Calculated properties

| crystal | space group | method | result |
|---|---|---|---|
| Mg14NbZn | P-6m2, #187 | r2SCAN meta-GGA | electrons per atom (filled shells, Nb 4d) 5.3; band centre from the Fermi level (filled shells, Nb 4d) -1.24 eV; electrons per atom (filled shells, Zn 3d) 10; band centre from the Fermi level (filled shells, Zn 3d) -7.35 eV |
| Ca2NiPd3Sn4 | P-4m2, #115 | r2SCAN meta-GGA | electrons per atom (filled shells, Ni 3d) 9.0; band centre from the Fermi level (filled shells, Ni 3d) -1.59 eV; electrons per atom (filled shells, Pd 4d) 9.4; band centre from the Fermi level (filled shells, Pd 4d) -3.47 eV; electrons per atom (filled shells, Sn 5s) 1.5; band centre from the Fermi level (filled shells, Sn 5s) -7.65 eV |
| Rb2K2Au2O | Immm, #71 | r2SCAN meta-GGA | electrons per atom (filled shells, Rb 4p) 6.0; band centre from the valence band top (filled shells, Rb 4p) -11.01 eV; electrons per atom (filled shells, K 3p) 6.0; band centre from the valence band top (filled shells, K 3p) -14.10 eV; electrons per atom (filled shells, Au 5d) 9.9; band centre from the valence band top (filled shells, Au 5d) -2.85 eV |
| usovite-type Ba2CaCoFe2F14 | - | r2SCAN+U | electrons per atom (filled shells, F 2p) 5.7; band centre from the valence band top (filled shells, F 2p) -3.72 eV |
| ZrVZn4 | F-43m | r2SCAN meta-GGA | electrons per atom (filled shells, Zr 4d) 3.6; band centre from the Fermi level (filled shells, Zr 4d) -2.23 eV; electrons per atom (filled shells, V 3d) 4.1; band centre from the Fermi level (filled shells, V 3d) -1.55 eV; electrons per atom (filled shells, Zn 3d) 9.9; band centre from the Fermi level (filled shells, Zn 3d) -7.73 eV |
| CuCd2(PO4)2 | P-1 | r2SCAN+U | electrons per atom (filled shells, Cu 3d) 9.2; band centre from the valence band top (filled shells, Cu 3d) -3.40 eV; electrons per atom (filled shells, Cd 4d) 9.9; band centre from the valence band top (filled shells, Cd 4d) -6.34 eV; electrons per atom (filled shells, P 3p) 1.0; band centre from the valence band top (filled shells, P 3p) -5.25 eV |
| TiCrIrAl | F-43m, #216 | r2SCAN meta-GGA | electrons per atom (filled shells, Al 3p) 2.5; band centre from the Fermi level (filled shells, Al 3p) -3.91 eV |
| Sc2Ni3PtSi4 | P-4m2, #115 | r2SCAN meta-GGA | electrons per atom (filled shells, Si 3p) 3.1; band centre from the Fermi level (filled shells, Si 3p) -4.22 eV |
| Ta6NiSn2 | P-62m | r2SCAN meta-GGA | electrons per atom (filled shells, Sn 5p) 3.0; band centre from the Fermi level (filled shells, Sn 5p) -3.82 eV |
| Ga3AsS3 | Cm, #8 | r2SCAN meta-GGA | electrons per atom (filled shells, Ga 4s) 1.0; band centre from the valence band top (filled shells, Ga 4s) -7.80 eV; electrons per atom (filled shells, Ga 4p) 1.7; electrons per atom (filled shells, As 4s) 1.4; band centre from the valence band top (filled shells, As 4s) -11.13 eV; electrons per atom (filled shells, As 4p) 3.7 |
| LaScSn6 | P4/mmm, #123 | r2SCAN meta-GGA | electrons per atom (filled shells, La 5d) 2.3; band centre from the Fermi level (filled shells, La 5d) -3.06 eV; electrons per atom (filled shells, La 4f) 0.2; band centre from the Fermi level (filled shells, La 4f) -1.25 eV; electrons per atom (filled shells, Sc 3d) 1.9; band centre from the Fermi level (filled shells, Sc 3d) -2.07 eV |
| LaHf5 | P-62m | r2SCAN meta-GGA | electrons per atom (filled shells, La 5d) 2.7; band centre from the Fermi level (filled shells, La 5d) -1.81 eV; electrons per atom (filled shells, La 4f) 0.2; band centre from the Fermi level (filled shells, La 4f) -0.81 eV; electrons per atom (filled shells, Hf 5d) 3.0; band centre from the Fermi level (filled shells, Hf 5d) -1.43 eV |